Computed values

With PBEsol, we obtain for Sr2NdRuO6 [Fm-3m] (remark: doubtful) a DOS near EF (about ±0.2 eV) of 0.884 states/eV per atom, a spin polarization near the Fermi level of 55.41 % and a maximum local spin moment of 2.157 μB. With PET-OMat-S (machine-learned potential), we obtain for ordered Hf0.5Zr0.5VN2 [R3m] an incompressibility of 239 GPa. With PBEsol, we obtain for Ni3Te4 [C2/m] a DOS near EF (about ±0.2 eV) of 0.563 states/eV per atom. Calculations on LaNa2BiS4 [P-1] with r²SCAN yield a conduction-band effective mass of 0.94 m0. Calculations on RbAg3Cl6 [Cmmm] with PBEsol yield an E_form of -0.8 eV per atom. With r²SCAN, we obtain for FeRu3Al12 [Amm2] a maximum first-shell Al–neighbour separation r_max of 2.568 angstrom. Calculations on Cr3Ni [Pm-3n] ((001) in-plane biaxial strain of +1%) with MEAM (force field) yield a V/N of 12 Å³/atom. Calculations on Cu2Al9 [P2_1/c] (applied [010]–[100] shear of +6.75%) with GAM yield a DOS near EF (about ±0.4 eV) of 0.351 states/eV per atom. With r2SCAN-L, we obtain for Zr6CuBi2 [P-62m] an E_form of -0.3 eV per atom. With PBEsol, we obtain for LuHOSe [P2_1/m] an incompressibility of 71 GPa. With HSEsol, we obtain for In2B2NAs3 [Amm2] a DOS near EF (about ±0.2 eV) of 0.346 states/eV per atom. With PBEsol, we obtain for AgAu2In [Cmc2_1] (remark: without LO-TO splitting) an ω_max(Γ) of 162 cm^-1. Calculations on C4H9Cl2F3O3PSeSb [P2_1/c] with r2SCAN+D3(BJ)-ATM yield a directionally averaged hole effective mass (harmonic mean) of 3.381 m0. Calculations on Mg7Sn [Fm-3m] ((001) in-plane biaxial strain of +2%) with HSE06 yield a calculated Eg of 0.0 eV. Calculations on Mg2Y3 [P4/mmm] (pressurized to 3 GPa) with optPBE-vdW yield a R at 589 nm of 56.63 %, a 589 nm refractive index of 2.801, a k (589 nm) of 3.375 and a k (193 nm) of 2.119. With BEEF-vdW, we obtain for Ta3WSi2C6 [P3m1] a V/N of 13 Å³/atom. Calculations on Cd2SnZn2Te5 [Cc] with PBEsol yield a V/N of 32 Å³/atom. With SevenNet-0 (machine-learned potential), we obtain for Sn3CoNi12 [P4/mmm] a lowest Γ-point phonon frequency excluding acoustic modes (imaginary reported as negative) of 58.81 cm^-1. With r²SCAN, we obtain for Ag2Co2TeO6 [C2/m] a total magnetic moment per atom of 0.5 μ_B/atom. Calculations on InBN2 [P-3m1] with PET-OMat-S (machine-learned potential) (remark: without LO-TO splitting) yield an ω_max(Γ) of 1610 cm^-1. With r²SCAN, we obtain for Y2Ni2CGe2 [C2/m] (pressurized to 16 GPa) a maximum first-shell Ge–neighbour separation r_max of 2.354 angstrom and a volume change of -10.25 %. Calculations on PbGe2SSe2 [Imm2] (pressurized to 4 GPa) with AK13 yield a median of the optical transition energies of 2.734 eV. Calculations on Zr2Au2C [R-3m] with MACE-MPA-0 (machine-learned potential) yield a Hill shear modulus of 48.31 GPa, an E_VRH of 128.4 GPa, a C11 of 184.2 GPa, a C12 of 78.08 GPa, a C13 of 97.59 GPa and a C33 of 216.6 GPa. Calculations on C4OS5 [Pc] (at 8 GPa) with rVV10 (remark: doubtful) yield a conduction-band effective mass of 1.55 m0.